r²SCAN+rVV10 run on hydroxylated anatase TiO2(001), with 4.7 terminal OH per nm², surface Ti atom (bonded to 5 O, and to N of the adsorbate; 1.5 Å below the adsorbate-free surface's top heavy atom) beside intact adsorbed imidazole, coverage 0.78 per nm² (remark: the real surface's full reconstruction is left out) finished: shortest Ti–O bond length = 1.83 Å, maximum Ti–O bond length = 2.02 Å, Ti–N(ads) bond length = 2.23 Å